According to RPBE ΔSCF on r2SCAN+rVV10 geometries, a surface Al atom (bonded to 6 Ru and 3 Al, and to Ti of the adsorbate; 0.1 Å below the adsorbate-free surface's top heavy atom; one of 2 alike) beside reacted TiBr4 (split into Br3Ti (on Al and Ru) and Br (on Ru)) on bare RuAl(110) (coverage 1.00 per nm²) (remark: its lab check passed, but had no case like this; other products may be lower) has a core-level Al 2p3/2 binding-energy shift (relative to the substrate's own line) of 0.26 eV. At the r2SCAN ΔSCF on r2SCAN+rVV10 geometries level, a surface Al atom (bonded to 6 Ni and 4 Al, and to O of the adsorbate; level with the adsorbate-free surface's top heavy atom; one of 2 alike) beside intact adsorbed acetone on bare (110) face of NiAl (adsorbate coverage of 1.08 per nm²) (remark: its lab check passed, but had no case like this) shows a core-level Al 2p3/2 binding-energy shift (relative to the substrate's own line) of 0.43 eV, an initial-state part of the Al 2p3/2 shift (relative to the substrate's own line) of 0.56 eV and a final-state (screening) part of the Al 2p3/2 shift (relative to the substrate's own line) of -0.13 eV. At the HSE06 ΔSCF on r2SCAN+rVV10 geometries level, an Al atom (in C2H11AlHfN3; bonded to 2 N and 2 C) of the adsorbed product of the step Hf-N-H* + AlMe3 → Hf-N-AlMe2* + CH4 (earlier: HfCl4 binds at N-H and loses Cl as HCl, then NH3 replaces the grafted group's Cl with NH2, releasing HCl (three times)) on β-Si3N4(0001) with 6.0 NH2 and 6.0 NH per nm² (coverage 0.67 per nm²) (remark: not checked against measurements; the product may have lower forms) shows a core-level Al 2p3/2 binding-energy shift (relative to Al bonded to 3 C in gaseous AlMe3) of -3.56 eV. According to HSE06 ΔSCF on r2SCAN+rVV10 geometries, a surface Al atom (bonded to 6 O; 1.0 Å below the surface's top heavy atom; one of 7 alike) of bare, unpassivated (0001) surface of the α polymorph of Al<sub>2</sub>O<sub>3</sub> has a core-level Al 2p3/2 binding-energy shift (relative to the substrate's own line) of -0.52 eV. According to r2SCAN ΔSCF on r2SCAN+rVV10 geometries, a surface Al atom (bonded to 3 N, and to F of the adsorbate; 0.2 Å above the adsorbate-free surface's top heavy atom) beside reacted NF3 (split into N (on N) and 3 × F (on Al)) on bare (10-10) face of AlN (adsorbate coverage of 1.08 per nm²) (remark: its lab check passed, but had no case like this; other products may be lower) has a core-level Al 2p3/2 binding-energy shift (relative to the substrate's own line) of -0.23 eV, an initial-state part of the Al 2p3/2 shift (relative to the substrate's own line) of -0.69 eV and a final-state (screening) part of the Al 2p3/2 shift (relative to the substrate's own line) of 0.46 eV. According to r2SCAN ΔSCF on r2SCAN+rVV10 geometries, an Al atom (bonded to H and 2 C, and to O of the surface) of intact adsorbed AlHMe2 on Si(100)-(2×1) slab with one OH at the same end of every dimer in a row and one H at the opposite end (adsorbate coverage of 0.85 per nm²) (remark: not checked against measurements) has a core-level Al 2p3/2 binding-energy shift (relative to Al bonded to H and 2 C in gaseous AlHMe2) of -2.68 eV, an initial-state part of the Al 2p3/2 shift (relative to Al bonded to H and 2 C in gaseous AlHMe2) of -1.00 eV and a final-state (screening) part of the Al 2p3/2 shift (relative to Al bonded to H and 2 C in gaseous AlHMe2) of -1.68 eV. At the PBEsol ΔSCF on r2SCAN+rVV10 geometries level, an Al atom (in AlCl; bonded to Cl, and to 3 O of the surface) of the adsorbed product of the step O-H* + O-AlMeCl* → (O)2AlCl* + CH4 (earlier: AlMe2Cl monomer binds at O-H and loses Me as CH4) on amorphous SiO2 with 4.1 OH per nm² (coverage 0.69 per nm²) (remark: not checked against measurements; one small patch, and a learned potential made the glass; the surface is metastable, as it has a lower form; the product may have lower forms) shows a core-level Al 2p3/2 binding-energy shift (relative to Al bonded to 2 C and Cl in gaseous AlMe2Cl) of 0.34 eV.